Simulation summary

When KSi2O3N [P6_322] is calculated with r2SCAN, the density is 2.71 g/cm³, the energy above competing phases is 14 meV/atom and the cohesive energy is 5.76 eV/atom.
When W2Bi3SbO12 [P1] is calculated with r2SCAN, the density is 8.69 g/cm³, the energy above competing phases is 8 meV/atom and the cohesive energy is 5.13 eV/atom.
We ran r2SCAN on ZnSrSb2 [Pnma] and found that its density is 5.84 g/cm³, its energy above competing phases is -6 meV/atom, its cohesive energy is 2.78 eV/atom and its states at Fermi level is 0.05 per eV per atom.
We ran r2SCAN+rVV10 on ThOSe [P4/nmm] and found that its density is 9.52 g/cm³, its energy above competing phases is -109 meV/atom and its cohesive energy is 7.24 eV/atom. In the lab, it shows a density of 9.61 g/cm³ (PbFCl type, directly measured density).
When ErScB2O6 [R-3] is calculated with r2SCAN, the density is 5.10 g/cm³ and the energy above competing phases is 14 meV/atom.
When La3Sb2O [Pnma] is calculated with r2SCAN+rVV10, the density is 6.34 g/cm³, the energy above competing phases is 39 meV/atom, the cohesive energy is 5.58 eV/atom and the states at Fermi level is 0.61 per eV per atom.
We ran PBEsol on Ga3AuNd [I4mm] and found that its density is 9.37 g/cm³ and its states at Fermi level is 0.23 per eV per atom.
When ZnCd4Te5 [I-4] is calculated with r2SCAN, the density is 5.68 g/cm³, the energy above competing phases is 3 meV/atom and the cohesive energy is 2.28 eV/atom.
When Al4YCa [F-43m] is calculated with r2SCAN, the density is 3.19 g/cm³, the energy above competing phases is 17 meV/atom, the cohesive energy is 3.89 eV/atom and the states at Fermi level is 0.50 per eV per atom.
We ran r2SCAN on hexagonal CdSe and found that its density is 5.51 g/cm³, its energy above competing phases is -416 meV/atom and its cohesive energy is 2.56 eV/atom. In the lab, CdSe (P63mc) shows a density of 5.74 g/cm³ (300 K) and a cohesive energy of 484 kJ/mol (heats of formation).
When orthorhombic Bi2SiO5 [Cmc2_1] (no spin) is calculated with r2SCAN, the density is 7.82 g/cm³ and the cohesive energy is 4.91 eV/atom.
We ran r2SCAN+U on VAuO4 [P-1] and found that its density is 7.20 g/cm³ and its energy above competing phases is 70 meV/atom.
We ran r2SCAN on AlCuBr4 [P-42c] and found that its density is 3.87 g/cm³, its energy above competing phases is -28 meV/atom and its cohesive energy is 3.12 eV/atom.
When AlInN2 [Pmc2_1] is calculated with r2SCAN, the density is 5.52 g/cm³, the energy above competing phases is 39 meV/atom and the cohesive energy is 4.72 eV/atom.
We ran r2SCAN+rVV10 on AlInO3 [P6_3/mmc] and found that its density is 5.84 g/cm³, its energy above competing phases is 31 meV/atom and its cohesive energy is 5.60 eV/atom.
When InLuO3 [P6_3cm] is calculated with r2SCAN, the density is 8.26 g/cm³, the energy above competing phases is 28 meV/atom and the cohesive energy is 5.84 eV/atom. As measured, it has a density of 8.3 g/cm³.
When Ag2BaAs2 [I4/mmm] is calculated with PBEsol, the density is 7.41 g/cm³, the energy above competing phases is -11 meV/atom and the states at Fermi level is 0.43 per eV per atom.
We ran r2SCAN on NiCa2Si [R3m] and found that its density is 2.63 g/cm³, its energy above competing phases is 17 meV/atom, its cohesive energy is 3.84 eV/atom and its states at Fermi level is 0.60 per eV per atom.
When AlAsO3 [Pnma] is calculated with r2SCAN+rVV10, the density is 5.10 g/cm³, the energy above competing phases is 217 meV/atom and the cohesive energy is 5.18 eV/atom.
We ran r2SCAN on BiGdSrBaO6 [P-1] and found that its density is 7.27 g/cm³, its energy above competing phases is 13 meV/atom and its cohesive energy is 5.33 eV/atom.
When Tl4AgTb5 [P4/mmm] is calculated with r2SCAN, the density is 10.82 g/cm³, the energy above competing phases is 19 meV/atom and the states at Fermi level is 0.72 per eV per atom.
We ran r2SCAN+rVV10 on Pd3Bi2Se2 [C2/m] and found that its density is 9.74 g/cm³, its energy above competing phases is 3 meV/atom, its cohesive energy is 3.76 eV/atom and its states at Fermi level is 0.28 per eV per atom.
We ran r2SCAN on In3AuZr4 [P4/mmm] and found that its density is 8.83 g/cm³, its energy above competing phases is 9 meV/atom, its cohesive energy is 4.64 eV/atom and its states at Fermi level is 0.57 per eV per atom.
When SnPbTeSe [R3m] is calculated with r2SCAN, the density is 7.09 g/cm³, the energy above competing phases is 29 meV/atom and the cohesive energy is 3.17 eV/atom.
We ran r2SCAN on LaMg2Ga4 [Immm] and found that its density is 5.06 g/cm³, its energy above competing phases is 11 meV/atom, its cohesive energy is 3.12 eV/atom and its states at Fermi level is 0.39 per eV per atom.
When Y5Pt2O12 [C2/m] is calculated with r2SCAN, the density is 6.77 g/cm³, the energy above competing phases is 33 meV/atom, the cohesive energy is 6.27 eV/atom and the states at Fermi level is 0.29 per eV per atom.
We ran r2SCAN+rVV10 on Pd20Te7 [R-3] and found that its density is 10.96 g/cm³, its energy above competing phases is -7 meV/atom, its cohesive energy is 4.21 eV/atom and its states at Fermi level is 0.48 per eV per atom.
We ran r2SCAN on AlFe3Y2 [R-3m] and found that its density is 5.89 g/cm³, its energy above competing phases is 55 meV/atom, its cohesive energy is 4.42 eV/atom and its states at Fermi level is 0.69 per eV per atom.
When La3SnN [Pm-3m] is calculated with r2SCAN+rVV10, the density is 6.91 g/cm³, the energy above competing phases is -44 meV/atom, the cohesive energy is 5.36 eV/atom and the states at Fermi level is 0.62 per eV per atom.
When Mg3CdS4 [P-43m] is calculated with r2SCAN+rVV10, the density is 2.82 g/cm³, the energy above competing phases is 44 meV/atom and the cohesive energy is 3.81 eV/atom.
We ran r2SCAN on Zn2As2O7 [C2/m] and found that its density is 4.99 g/cm³, its energy above competing phases is 10 meV/atom and its cohesive energy is 4.07 eV/atom.
When InPd3Mg2 [R-3m] is calculated with r2SCAN, the density is 7.33 g/cm³, the energy above competing phases is 207 meV/atom and the states at Fermi level is 0.31 per eV per atom.